First-principles data

At the HSE06 on r2SCAN+rVV10 geometries level, N-doped tetragonal (P42/nmc) ZrO2 with N on 6.25% of anion sites and charge-compensating O vacancies on 3.12% of O sites (Zr32O58N4 cell at its equilibrium lattice parameters) (remark: not checked against measurements) shows a calculated band gap (counting any defect levels) of 4.9 eV.
At the r2SCAN+rVV10 level, the reaction O-H* + BCl3 → O-BCl2* + HCl (first ligand exchange) on Ge(100)-(2×1) with OH-Ge-Ge-H dimers, all oriented the same way along the row (1.28 nm² supercell) shows a H-Cl distance at the transition state (a bond that the reaction forms) of 2.28 Å, a B-O distance at the transition state (a bond that the reaction forms) of 1.41 Å, a O-H distance at the transition state (a bond that the reaction breaks) of 0.99 Å, a B-Cl distance at the transition state (a bond that the reaction breaks) of 2.96 Å and a lower bound on the transition state's imaginary frequency of 214 cm-1.
According to r2SCAN, a Ga atom (bonded to 4 O; 3.52 Å from the defect) at an O vacancy holding one H (charge +1; as H on metal; the missing O was bonded to 1 In, 1 Ga and 1 Zn; nearest metals Ga at 1.6 Å, Zn at 2.1 Å, In at 2.5 Å, Zn at 3.0 Å and In at 3.6 Å) in amorphous InGaZnO4 with a low mass density of 5.24 g cm⁻³ (remark: not checked against measurements; a learned potential made the glass; without the cell's charged background, about 0.2 eV higher per unit of positive charge; with the core hole its sign may differ) has an initial-state Ga 1s binding-energy shift (relative to its element's mean in the defect-free film) of 0.22 eV and an initial-state Ga 1s binding-energy shift (relative to the same atom without the defect) of 0.10 eV.
At the LDA level, N-doped m-HfO2 (P21/c), 6.25% of anion sites substituted, with 3.12% compensating O vacancies (Hf32O58N4 cell at its equilibrium lattice parameters) (remark: not checked against measurements) shows an energy relative to the polar Pca21 phase of -57.4 meV per formula unit.